According to transition-state theory on HSE06-D3(BJ)//r²SCAN+rVV10, SiH3(NSi2H6) adsorbed on methylated amorphous SiO2 (a model of SiOCH), with 2.8 Si-CH3 and 1.4 OH per nm² (1.45 nm² cell, gas at 10 Pa) (remark: not checked against measurements; one patch of a glass that a learned potential made; the slab may have a lower form) has a log10 of the equilibrium fractional coverage by the intact molecule, ignoring reactions (250 °C) of -6.4.

At the transition-state theory on rev-vdW-DF2//r²SCAN+rVV10 level, RuO4 adsorbed on a full inhibitor layer of pivalic acid (bound by tBuCOOH → C5H9O2* + ½ H2; 3.8 per nm²), less one molecule per cell, on bare Ru(0001) surface (1.57 nm² cell, gas at 10 Pa) (remark: not checked against measurements; the inhibitors move aside, over an unknown barrier; with estimated vibrations) shows a log10 of the equilibrium fractional coverage by the intact molecule, ignoring reactions (250 °C) of 0.0.

At the transition-state theory on optB88-vdW//r²SCAN+rVV10 level, (cyclopentadienyl)tris(dimethylamido)hafnium adsorbed on a full inhibitor layer of benzaldehyde (bound by benzaldehyde → C7H5O* + ½ H2; 2.0 per nm²), less one molecule per cell, on bare W(110) (1.48 nm² cell, gas at 10 Pa) (remark: not checked against measurements; with estimated vibrations) shows a log10 of the equilibrium fractional coverage by the intact molecule, ignoring reactions (250 °C) of -0.4.

According to transition-state theory on HSE06-D3(BJ)//r²SCAN+rVV10, HfI4 adsorbed on β-Si3N4(0001) with 6.0 OH and 6.0 NH per nm² (1.50 nm² cell, gas at 10 Pa) (remark: not checked against measurements; includes a surface proton's move; the slab has a lower form) has a log10 of the equilibrium fractional coverage by the intact molecule, ignoring reactions (250 °C) of 0.0.